{"compound": "NbRuCoNi", "space_group": "Pmmm, orthorhombic", "method": "PET-OMat-S (machine-learned potential)", "incompressibility [GPa]": 215}
{"compound": "zinc-blende CdSe", "space_group": "F-43m", "method": "PET-OMAD-S (machine-learned potential)", "incompressibility [GPa]": 51, "measured": "CdSe (P63mc): bulk modulus 53 GPa"}
{"compound": "cubic diamond (carbon)", "method": "Tersoff (force field)", "incompressibility [GPa]": 446, "measured": "bulk modulus 442 GPa (diamond, isothermal)"}
{"compound": "Sc2GeSiO7", "space_group": "Cm, monoclinic", "method": "MACE-MPA-0 (machine-learned potential)", "incompressibility [GPa]": 148}